r²SCAN molecular dynamics run on amorphous HfO2 with 6.7 OH per nm², then modified (added HF: 0.8 per nm²), recoil ejection of F from the surface, T = 0 K, cell area A = 1.19 nm², outward recoil ⊥ surface, F bound to 1 surface Hf, height −0.48 Å relative to the topmost atom (remark: not checked against measurements; the fragment may still share charge with the slab where its flight was stopped; a learned potential made the glass; from the kinematics of one elastic head-on hit from behind, so not a sputtering threshold) finished: E_min for He ions to deliver the threshold recoil = 14.8 eV, E_min for Ne ions to deliver the threshold recoil = 8.51 eV, E_min for Ar ions to deliver the threshold recoil = 9.73 eV, E_min for Kr ions to deliver the threshold recoil = 14.1 eV, E_min for Xe ions to deliver the threshold recoil = 19.2 eV, lowest primary electron energy able to impart the threshold recoil = 68.9 keV